First-principles data

1. TiSnS2Se2 (No. 8), sheet, 3L: PBE+D3(BJ) mean nearest-neighbour distance 2.505 angstrom, vertical height h between the lowest and highest atoms 14.83 angstrom, mean spacing of neighbouring layers 5.904 angstrom
2. MgIr2Si (110) surface (No. 225), 6.3 Å thick: DFT (r2SCAN) mean nearest-neighbour distance 2.532 angstrom, slab thickness between the outermost nuclei 5.343 angstrom, shortest interatomic distance 2.471 angstrom